Calculated properties

* amorphous InGaZnO4, In atom (bonded to 5 O; to 4 O without the defect; 3.04 Å from the defect) at an O vacancy (charge +2; the missing O was bonded to 2 In and 1 Ga; nearest metals In at 2.3 Å, Ga at 2.9 Å, In at 3.0 Å, Ga at 3.7 Å and Ga at 3.8 Å): r2SCAN (remark: such values missed their lab check, which had only other elements; a learned potential made the glass) ¹¹⁵In nuclear quadrupole coupling constant (C_Q) 250 MHz, EFG asymmetry parameter η 0.51